First-principles data

MnW in Cmmm, +2.25% shear deformation between [100] and [001] / DFT-PBE / average nearest-neighbor distance: 2.555 Å / minimum first-shell distance around Mn: 2.555 Å / maximum distance from Mn to its first-shell neighbors: 3.138 Å